Simulation summary

| formula | symmetry | functional | result |
|---|---|---|---|
| rubidium potassium magnesium fluoride RbK2Mg2F7 | I4/mmm, No. 139 | r2SCAN with spin–orbit coupling | spin splitting of the valence band 0.00 meV; coefficient α of the SOC-induced valence-band spin splitting 0.00 eV Å; energy separation of the spin-split conduction bands 0.00 meV; spin-splitting parameter α of the conduction band 0.00 eV Å |
| La3Ge2Si2 | C2/m, No. 12 | r2SCAN | L* (CIELAB colour) 75; CIELAB a* 2; color parameter b* 2; CIELAB chroma 3 |
| GdPoCl | P4/nmm, No. 129 | r2SCAN+rVV10 | effective mass of holes in the a–b plane 0.32 m_e; m_h* (∥ c) 2.2 m_e |
| cesium thallium molybdenum bromide CsTl2MoBr6 | P21/c, No. 14 | r2SCAN+U+rVV10 | theoretical bandgap 2.64 eV |
| magnesium platinum oxide Mg2Pt3O8 | R-3m, No. 166 | r2SCAN | E_f -1.34 eV per atom |
| intermetallic Sr2Pd3ZnAl4 | P-4m2, No. 115 | r2SCAN | shortest Pd–Al distance 2.56 Å; shortest Zn–Al distance 2.56 Å; shortest Sr–Pd distance 3.36 Å |
| CoSO4 | F-43m, No. 216 | r2SCAN+U shifted to the HSE06 gap | refractive index n (λ → ∞) 1.43; optical dielectric constant 2.04; refractive index at 589 nm 1.44; Abbe number (ν_d) 50; direct absorption onset at α = 1 μm⁻¹ 4.93 eV; theoretical energy difference ΔE (absorption onset minus band gap) 0.14 eV |
| NiCu2YSr2O7 | Ima2, No. 46 | r2SCAN+U | b-axis hole effective mass 0.40 m_e; m_h* (∥ c) 0.49 m_e |
| cesium rubidium barium iodide Cs3Rb3BaI8 | R-3m, No. 166 | r2SCAN+rVV10 | shortest Ba–I distance 3.45 Å; shortest Rb–I distance 3.66 Å; shortest Cs–I distance 3.82 Å |
| silver gold selenide AgAuSe | C2/m, No. 12 | r2SCAN | N(E_F) 0.064 per eV per atom |
| ZnSr2O2BrCl | I4mm, No. 107 | r2SCAN | number of electrons in occupied 3p states per Cl atom 5.7; occupied Cl 3p band center relative to the valence band maximum -4.36 eV |
| FeTiP2O8 | P1, No. 1 | r2SCAN+U | magnetic moment 0.00 μB/atom |